According to r2SCAN meta-GGA, an additional N atom in a-Ti42Si8N50 (before zero-point correction, for one supercell, atom in its lowest-energy position 2.00 Å, 2.02 Å, 2.05 Å and 2.12 Å from four nearby Ti atoms) (remark: not checked against measurements; the glass itself settled at a site, which makes this unsure; a most stable site has a host atom moved to another place, and a lower one may have been missed; a learned potential made the glass) has a solution energy Es per dissolved atom at the energetically preferred site, from N2 gas of -2.30 eV.
According to PBEsol on rescaled r2SCAN geometries, an extra N atom in amorphous WSi2 (in one cell, at the most stable site, with nearby atoms Si 1.72, Si 1.74, Si 1.76 Å away, without zero-point energy) (remark: not checked against measurements; a learned potential made the glass) has a solution energy Es per dissolved atom at the energetically preferred site, from N2 gas of -1.00 eV.
At the RPBE on rescaled r2SCAN geometries level, an additional H atom in a-Pd80Si20 (before zero-point correction, for one supercell, atom in its lowest-energy position 1.78 Å, 1.81 Å, 1.85 Å and 1.87 Å from four nearby Pd atoms) (remark: the same calculation in r2SCAN missed its lab check on diffusion barriers; a learned potential made the glass) shows a solution energy Es per dissolved atom at the energetically preferred site, from H2 gas of -0.01 eV.
At the RPBE on rescaled r2SCAN geometries level, an additional N atom in a-Ta2N (in one cell, at the most stable site, with nearby atoms Ta 2.10, Ta 2.11, Ta 2.15, Ta 2.17, Ta 2.20, Ta 2.22 Å away, without zero-point energy) (remark: not checked against measurements; a learned potential made the glass) shows a solution energy Es per dissolved atom at the energetically preferred site, from N2 gas of -1.95 eV.